Calculated properties

We ran DD-PBE0 on HSE06 geometries on the hydrogen-hydrogen pair (Hᵢ–Hᵢ) in alpha-Al₂O₃ (charge -1, spin 1/2, about C1 symmetry, nucleus: Al with 6 O at 1.87 to 2.00 Å and 1 H at 1.91 Å, 1.91 Å from the atom with the most spin) (remark: this charge is never the stable one) and found that its ²⁷Al nuclear quadrupole coupling constant (NQCC) is -2.45 MHz and its N↑ − N↓ in the atom's Voronoi cell is 0.004 electrons.
We ran r2SCAN on HSE06 geometries on arsenic substituting for aluminum (As_Al) in 2H-AlN (charge -3, spin 1/2, about C1 symmetry, nucleus: Al with 4 N at 1.86 to 1.90 Å, 4.8 Å from the atom with the most spin) (remark: this charge is never the stable one) and found that its ²⁷Al nuclear quadrupole coupling constant (NQCC) is -2.77 MHz and its N↑ − N↓ in the atom's Voronoi cell is 0.009 electrons.